Simulation summary

[HSE06@PBE] Na2Cd3Se4 (space group P-43m): theoretical bandgap energy = 1.75 eV
[DFT-r2SCAN] BeCd4Se2Te3 (space group Cm), (010) surface, 4.3 Å film: theoretical bandgap energy = 2.54 eV